Formula & Symmetry & Case & Theory & Remark & Result \\
\hline
interstitial H in amorphous In-Ga-Zn oxide (In:Ga:Zn = 1:2:1) & - & charge -1, with H bonded to Ga at 1.70 Å, In at 2.15 Å, In at 2.21 Å, and 2.41 Å from the nearest O & r2SCAN & a learned potential made the glass; this method's wavenumbers just missed their lab check & harmonic ν_max of H 1445 cm⁻¹; net Bader charge of H -0.51 e \\
the gas-phase reaction GaH3 + HF → GaH2F + H2 & - & - & PBE0-D3(BJ) & - & reaction enthalpy at 298 K -79.1 kJ mol⁻¹; ΔS(298 K, 1 bar) for the reaction -8 J/(mol K) \\
beta-N₄Si₃ & P6₃/m, #176 & magnesium incorporated on the silicon sublattice paired with a missing nitrogen atom (MgSi–VN), charge -2, spin 1/2, on the N site with 3 Si at a mean 1.73 Å, about Cs symmetry, nucleus: Mg with 3 N at 1.99 to 2.00 Å, part of the defect, 2.72 Å from the atom with the most spin & PBEsol on HSE06 geometries & - & CQ(²⁵Mg) 3.39 MHz; Voronoi atomic spin population ρ 0.079 electrons \\
Cu & Fm-3m, #225 & pair of boron and nitrogen interstitials, supercell with 108 lattice sites & RPBE on rescaled r2SCAN geometries & not checked against measurements; the lone B has another site of nearly the same energy; only an order of magnitude, with no vibrational entropy & log₁₀ K_pair at 100 °C (dilute-limit equilibrium ratio of pair concentration to the product of isolated-solute concentrations, all per host atom) 8.3; log₁₀ K_pair at 400 °C (dilute-limit equilibrium ratio of pair concentration to the product of isolated-solute concentrations, all per host atom) 5.0 \\
isolated system of one neutral silicon atom and one neutral arsenic atom & - & lowest-energy electronic solution found, vs. two non-interacting atoms & scalar-relativistic CCSD(T) & not checked against measurements & pair interaction energy at an interatomic distance of 0.5 Å 929.6 eV; pair interaction energy at an interatomic distance of 0.6 Å 531.5 eV; pair interaction energy at an interatomic distance of 0.7 Å 303.4 eV; pair interaction energy at an interatomic distance of 0.8 Å 181.5 eV; pair interaction energy at an interatomic distance of 0.9 Å 114.4 eV; pair interaction energy at an interatomic distance of 1 Å 74.72 eV \\
tetragonal BaO₃Ti & P4mm, #99 & germanium incorporated on the titanium sublattice (GeTi), dopant-favourable growth limit, (Δμ_Ge, Δμ_Ti) = (0, -4.54) eV with respect to the elements & r2SCAN with HSE06 band edges + a polaron self-interaction correction & the perfect host is probably unstable at 0 K; not checked against measurements & defect formation energy ΔHD,q (q = +1, EF = EV) 0.27 eV \\
NiAl intermetallic & Pm-3m, #221 & stretched along [211], otherwise unconstrained & r2SCAN & - & transverse strain perpendicular to the loading direction and to [01-1] at 15% tensile strain -1.2 %; transverse strain perpendicular to the loading direction and to [01-1] at 17.5% tensile strain -1.2 %; transverse strain perpendicular to the loading direction and to [01-1] at 18.1% tensile strain -1.2 %; transverse strain perpendicular to the loading direction and to [01-1] at 18.8% tensile strain -1.3 %; transverse strain perpendicular to the loading direction and to [01-1] at 20% tensile strain -1.2 %; transverse strain perpendicular to the loading direction and to [01-1] at 21.3% tensile strain -1.1 % \\
titanium silicide (TiSi₂) & Cmcm, #63 & titanium self-interstitial (Tiᵢ), most favourable hollow-site position identified, excluding dumbbell configurations & PBEsol + dilute-defect thermodynamics & not checked against measurements & Arrhenius formation energy at 300 °C at exact stoichiometry 5.79 eV; Arrhenius formation energy at 300 °C in Si-rich material (0.2 at.% excess Si) 6.84 eV; Arrhenius formation energy at 300 °C in Ti-rich material (0.2 at.% excess Ti) 4.28 eV \\
pristine W(110) & - & reaction Mo(NMe2)4 → C8H23MoN4* + H* (by C-H scission; Mo(NMe2)4 = tetrakis(dimethylamido)molybdenum) at a full inhibitor layer of acetylacetone (enol) (bound by Hacac → C5H7O2* + ½ H2; 2.7 per nm²), less one molecule per cell,, 1.48 nm² supercell, gas pressure 10 Pa & transition-state theory on optB88-vdW//r2SCAN+rVV10 & not checked against measurements; an unconfirmed saddle; its electronic state is in doubt; with estimated vibrations & Arrhenius activation energy for reaction from the adsorbed state (250 °C) 0.61 eV; log10 of the first-order rate constant for reaction of the adsorbed species, in s⁻¹, at 250 °C 2.7 \\
amorphous InGaZnO₄ generated with a cooling rate of 3 K/ps & - & O atom (bonded to 1 In and 2 Ga; to 2 Ga and 1 Zn without the defect; 1.94 Å from the defect) at an O vacancy (charge +2; the missing O was bonded to 2 Ga and 2 Zn; nearest metals Ga at 2.1 Å, Zn at 2.2 Å, Zn at 2.3 Å, Ga at 2.3 Å and In at 3.4 Å) & LAK on r2SCAN geometries & such values missed their lab check; a learned potential made the glass; the sign means little, as η is near 1 & NQCC C_Q for ¹⁷O 3.62 MHz \\
alpha-cristobalite SiO₂ (101) surface, single silanol coverage 4.9 /nm² & - & reaction O-AlMe(OiPr)* + O3 → O-AlMe(OCMe2-OOOH)* (oxidant's insertion; following O-H* + AlMe2(OiPr) → O-AlMe(OiPr)* + CH4; the grafted Al is bonded to one O and one OH of the surface), surface supercell of 1.63 nm² & rev-vdW-DF2//r2SCAN+rVV10 & not checked against measurements & E_ads before reaction (negative = bound) -0.36 eV; E(product, best site found) − E(separated reactants) -2.22 eV \\
bixbyite In2O3 & Ia-3 & interstitial N, charge +3, atom: In with 6 O at 2.08 to 2.43 Å, 2.8 Å from the defect & PBEsol ΔSCF on r2SCAN geometries & such values missed their lab check, which had only other elements & indium 3d core-electron binding energy minus its value at the same site in the defect-free lattice 1.27 eV; In 3d XPS chemical shift vs. the mean of all indium sites in the defect-free crystal 1.24 eV \\